MgZnO2 [I-42d], +1.5% biaxial strain in the (001) plane, other dimensions held | LAK | conduction-band effective mass: 0.31 m_0
SbGaO3 [P4mm, tetragonal] | rev-vdW-DF2 | conduction-band effective mass: 0.37 m_0
Cu2ZnSiSSe3 [P1, triclinic] | DFT (PBEsol) | conduction-band effective mass: 0.12 m_0
SiS2 [C2221, orthorhombic] | v2-sregTM | conduction-band effective mass: 0.87 m_0
Mg4Ge3Se5Te2 [R3m] | SCAN | conduction-band effective mass: 0.25 m_0
MgGaF5 [C2/c, monoclinic], (100) in-plane biaxial strain of -2.4% | HSE06 hybrid DFT | conduction-band effective mass: 0.56 m_0
SrBi2O6 [P-31m], at 2.5 GPa | MS-PBEl | conduction-band effective mass: 0.42 m_0
Li2Ta2Se3S [P3m1] | MS-B86bl | conduction-band effective mass: 0.47 m_0